Computed values

At the r2SCAN + T-matrix and Boltzmann transport level, a vacant C lattice site in diamond (C) ([defect] = 1×10²⁰ cm⁻³, q = +2, ignoring scattering from mobile carriers) (remark: this method missed its lab check on dopants that give free carriers; a lower structure may have been missed; this charge state may not be the stable one) shows a mean phonon-defect scattering rate (4 THz) of 0.63 ns⁻¹, a mean phonon-defect scattering rate (6 THz) of 3.5 ns⁻¹, a mean phonon-defect scattering rate (8 THz) of 12 ns⁻¹, a mean phonon-defect scattering rate (12 THz) of 100 ns⁻¹, a mean phonon-defect scattering rate (16 THz) of 230 ns⁻¹ and a mean phonon-defect scattering rate (24 THz) of 140 ns⁻¹. At the r2SCAN+rVV10 level, the reaction InMe3 → InMe2* + Me* (InMe3 = trimethylindium) at a full inhibitor layer of butanethiol (bound by BuSH → C4H9S* + ½ H2; 5.9 per nm²) on pristine Mo(110) (supercell area of 1.54 nm²) (remark: not checked against measurements; the inhibitors move aside, over an unknown barrier) shows a reaction energy (from the separated reactants to the adsorbed products) of 1.11 eV. According to transition-state theory on ωB97M-V//r2SCAN+rVV10, the reaction OH* + benzotriazole → C6H4N3* + H2O on methylated amorphous SiO2 (a model of SiOCH), with 2.8 Si-CH3 and 1.4 OH per nm² (1.45 nm² cell, gas at 10 Pa) (remark: r2SCAN+rVV10 missed its lab check on sticking probabilities; one patch of a glass that a learned potential made; the slab may have a lower form) has a log10 of the net rate per site in s⁻¹, ignoring competing reactions (150 °C) of -8.9, a log10 of the net rate per site in s⁻¹, ignoring competing reactions (250 °C) of -7.6, a log10 of the net rate per site in s⁻¹, ignoring competing reactions (350 °C) of -6.7 and a log10 of the net rate per site in s⁻¹, ignoring competing reactions (450 °C) of -6.0. According to transition-state theory on r2SCAN+rVV10, the reaction TaCl5 → TaCl4* + Cl* (dissociative adsorption) on pristine Ir(111) surface (surface supercell of 1.02 nm²) (remark: this method missed its lab check on barriers) has a log10 of the rate constant of crossing the barrier in s⁻¹ (from the adsorbed state, 100 °C) of 9.9, a log10 of the rate constant of crossing the barrier in s⁻¹ (from the adsorbed state, 200 °C) of 10.5, a log10 of the rate constant of crossing the barrier in s⁻¹ (from the adsorbed state, 300 °C) of 11.0 and a log10 of the rate constant of crossing the barrier in s⁻¹ (from the adsorbed state, 400 °C) of 11.3. At the r2SCAN with a full core hole level, an O atom (neighbours Ga at 1.84 Å (which has 4 O), In at 2.06 Å (4 O), In at 2.22 Å (6 O); 2.46 Å from the defect) at an O vacancy (charge +2; the missing O was bonded to 2 In and 1 Ga; nearest metals Ga at 2.1 Å, In at 2.5 Å, In at 2.5 Å, Ga at 2.6 Å and Ga at 3.3 Å) in amorphous InGaZnO4 (remark: such values missed their lab check; a learned potential made the glass) shows a shift of the onset of the O K-edge absorption (relative to the same atom without the defect) of -0.36 eV and a shift of the centroid of the O K-edge absorption (relative to the same atom without the defect) of -0.05 eV. At the a collision-limit estimate on ωB97M-V//PBE0-D3(BJ) level, the gas-phase reaction TiCl4(PMe3) → TiCl4 + PMe3 (remark: not checked against measurements) shows a log10 of an upper bound on the high-pressure rate constant in s⁻¹ (200 °C) of 9.7, a log10 of an upper bound on the high-pressure rate constant in s⁻¹ (300 °C) of 11.2 and a log10 of an upper bound on the high-pressure rate constant in s⁻¹ (400 °C) of 12.2. At the DFT-r2SCAN level, Cl substituting for Si at the coincidence interface of Si-terminated NiSi2(111) with Ti-terminated TiN(111) (optimal segregation site, A = 0.88 nm² per solute, coincidence lattice of 7:12 surface meshes, azimuthal rotation 10.9°, TiN strained by -2.8% and -2.8%) (remark: an idealized interface, with no sites tried inside the TiN) shows a shortest Cl-Ni distance from the solute of 2.27 Å, a shortest Cl-Ti distance from the solute of 2.27 Å, a shortest Cl-Si distance from the solute of 2.67 Å, a shortest Cl-N distance from the solute of 3.09 Å, a Bader charge of the Cl solute of -0.87 e and a Hirshfeld magnetic moment of the Cl solute of 0.00 μB. According to transition-state theory on optB88-vdW//r2SCAN+rVV10, bis(ethylcyclopentadienyl)ruthenium adsorbed on a full inhibitor layer of butylamine (bound by BuNH2 → C4H10N* + ½ H2; 2.5 per nm²) on pristine Ru(0001) (supercell area of 1.57 nm²) (remark: not checked against measurements; with estimated vibrations) has a Arrhenius activation energy of molecular desorption (250 °C) of 0.93 eV, a log10 of the rate constant of molecular desorption in s⁻¹ (150 °C) of 7.2, a log10 of the rate constant of molecular desorption in s⁻¹ (250 °C) of 9.3 and a log10 of the rate constant of molecular desorption in s⁻¹ (350 °C) of 10.7. At the PBE0-D3(BJ)/SMD//B3LYP-D4 level, Si–Si bond cleavage by aqueous HF₂⁻ at the (100)-like SiF₂-Si edge site of the H-terminated Si10 cage cluster (microsolvated by 3 extra waters, 1 mol/L etchant, associative route) (remark: this method missed its lab check; no saddle was found, so a constrained structure stands in for it) shows a Gibbs energy of the second transition state relative to the separated reactants (Si-Si breaks, 25 °C) of 53.2 kJ/mol. At the rev-vdW-DF2 level, an adlayer of RuCp on Ru/Si-terminated CsCl-type RuSi(110) (0.97 nm² cell) (remark: not checked against measurements) shows a mean formation energy per adsorbate (1.0 per nm², against Ru(s), CH4(g) and H2(g)) of 5.36 eV, a mean formation energy per adsorbate (3.1 per nm², against Ru(s), CH4(g) and H2(g)) of 5.37 eV and a mean formation energy per adsorbate (4.1 per nm², against Ru(s), CH4(g) and H2(g)) of 5.64 eV. According to HISS, Se on the O site (Se_O) in baddeleyite-type HfO₂ (O site, CN = 4 (Hf), d_avg = 2.20 Å, M = 1 μB (q = +5), 0 μB (q = +4)) (remark: it has rearranged away from the named sites; one charge is never the lowest (negative U); an unsure charge correction; the host also self-traps holes; such values missed their lab check) has a vertical photoionization energy (hole release from charge +5) of 1.45 eV. At the PBE0-D3(BJ)/SMD//B3LYP-D4 level, the aqueous reaction H2O + Y(OH)2(OY(OH)2(H2O))(H2O) → Y(OH)3(H2O) + Y(OH)3(H2O) (1 M undissociated species in pure water, implicit solvent only) (remark: checked against only a few measurements) shows a Gibbs energy of reaction at 25 °C of 48.7 kJ/mol. According to DD-r2SCAN, Rh on the Si site (Rh_Si) in beta-N₄Si₃ (net magnetization 1 μB (q = -2), 0 μB (q = -3), metastable geometry for q = -2) (remark: one charge is never the lowest (negative U); the spin is unsure; a lower electronic state was found; the carrier changes its orbital on the way; one vibration describes it poorly; such barriers missed their lab check, and real ones can be far lower) has a classical capture barrier from the configuration-coordinate curves (electron capture at charge -2) of 0.26 eV, a Marcus capture barrier (electron capture at charge -2) of 0.00 eV and a Marcus capture barrier (hole capture at charge -3) of 2.07 eV. According to RPBE//r2SCAN+rVV10, the etch reaction AlF3(s) + CH3CN(g) → AlF3(CH3CN)(g) of bulk AlF3 (R-3c) (remark: only r2SCAN+rVV10 has a lab check's verdict) has an overall reaction energy per atom removed of 0.67 eV. At the r2SCAN+rVV10 level, layered hexagonal GaN doped with 41.7 cat% Sc, held flat (+2% biaxial strain relative to the wurtzite phase's (0001) plane, one Ga₂₈Sc₂₀N₄₈ SQS cell) (remark: not checked against measurements) shows a lattice constant a of 3.400 Å and a lattice constant c of 4.651 Å. At the r2SCAN+rVV10 level, the reaction PH3(g) → PH2* + H* (dissociative adsorption) at the two atoms of one dimer (bare Si and bare Si) on clean Si(001)-2×1 having a lone phosphorus atom in the subsurface position just under the site (surface supercell of 2.36 nm²) (remark: this method missed its lab check on barriers) shows a transition-state energy (relative to the separated reactants) of -0.61 eV and a reverse barrier of 1.84 eV. At the r2SCAN+rVV10 level, wurtzite-structure AlN containing 16.7 at.% zinc and 16.7 at.% silicon relative to total cations (0 GPa, Al₃₂Zn₈Si₈N₄₈ quasirandom supercell, single configuration) (remark: not checked against measurements) shows a lattice constant a of 3.098 Å and a lattice constant c of 4.998 Å. According to transition-state theory on HSE06-D3(BJ)//r2SCAN+rVV10, the etch step (*Ge)2GeCl2 + Cl(g) → (*Ge)GeCl3 + *Ge• (Cl• breaking the Ge-Ge back bond; once the site has reacted with 1 Cl2) on (2×1)-reconstructed Ge(100) carrying one Cl on every dimer atom (cell area 1.28 nm²) (remark: this method missed its lab check on barriers; includes the strain of a crowded layer; semilocal DFT tends to lower or remove radicals' barriers; the path was followed in a higher electronic state) has a log10 of the rate constant of crossing the barrier in s⁻¹ (from the adsorbed state, 25 °C) of 8.5, a log10 of the rate constant of crossing the barrier in s⁻¹ (from the adsorbed state, 250 °C) of 9.8 and a log10 of the rate constant of crossing the barrier in s⁻¹ (from the adsorbed state, 600 °C) of 10.6. According to HSE06 on r2SCAN geometries, R3m-phase InGaZnO₄ doped on the Zn site at Sn/(Sn + Zn) = 25 at.% (3.1×10²¹ Sn atoms/cm³) (layered Ga/Zn ordering, periodically repeated neutral impurities, r2SCAN lattice of the pure host crystal, spin-orbit coupling not included) (remark: not checked against measurements; the valence band edge is ill-defined) has a theoretical mean energy of the impurity band in the gap (above the valence band edge) of 2.95 eV, a theoretical bottom of the impurity band in the gap (above the valence band edge) of 1.79 eV, a theoretical top of the impurity band in the gap (above the valence band edge) of 3.30 eV, a filling of the impurity band in the gap of 100 %, a share on Sn of the impurity band in the gap of 31 % and a share on Sn's neighbors of the impurity band in the gap of 44 %. At the RPBE//rev-vdW-DF2 level, the reaction SiCl2F* → SiClF* + Cl* on Si-terminated IrSi(011) (axes b < a < c) shows an activation barrier from the adsorbed reactant of 0.04 eV. At the ωB97X-D3(BJ) level, gaseous CF3CH=CHCF3⁺ (doublet, cation of: (E)-1,1,1,4,4,4-hexafluoro-2-butene) shows a least positive Hirshfeld charge on one F atom of -0.02 e, a most positive Hirshfeld charge on one F atom of -0.01 e, a Hirshfeld charge on each C atom that bears no H of 0.26 e, a Hirshfeld charge on each CH group of 0.29 e, a lowest Hirshfeld spin population on one F atom of 0.00 and a highest Hirshfeld spin population on one F atom of 0.05. According to DFT-HSE06, Pca2_1 ZrO₂:(Al,Ce) with 6.25% Al and 3.12% Ce on the cation sublattice and 1.56% charge-compensating V_O on the O sublattice (0 GPa, Zr₂₉Al₂CeO₆₃ quasirandom supercell, single configuration) (remark: not checked against measurements) has a mean optical permittivity of 4.62. At the LAK on r2SCAN geometries level, an In atom (neighbours O at 2.07, 2.12, 2.15, 2.30 and 2.34 Å; H at 2.05 Å; nearest metal Zn at 3.04 Å; 2.05 Å from the defect) at an O vacancy holding one H (charge 0; as H on metal; the missing O was bonded to 1 In, 1 Ga and 2 Zn; nearest metals Zn at 1.7 Å, Zn at 1.9 Å, Ga at 2.2 Å, In at 2.3 Å and Zn at 2.8 Å) in In-Ga-Zn oxide (amorphous, 1:3:6 metal atomic ratio) (remark: not checked against measurements; a learned potential made the glass; it may ionize in a larger cell; the isotropic part lacks core polarization; this form is never the stable one in HSE06) shows an isotropic ¹¹⁵In hyperfine coupling of 152 MHz, a principal ¹¹⁵In hyperfine value (smallest in size) of 143 MHz, a principal ¹¹⁵In hyperfine value (middle in size) of 144 MHz and a principal ¹¹⁵In hyperfine value (largest in size) of 170 MHz. At the LAK on r2SCAN geometries level, an O atom (bonded to 4 Ga at 1.90 to 2.01 Å) in amorphous Ga₂O₃ (melt-quench model no. 2, without defects) (remark: such values missed their lab check; a learned potential made the glass) shows a quadrupole coupling C_Q of ¹⁷O of -0.70 MHz.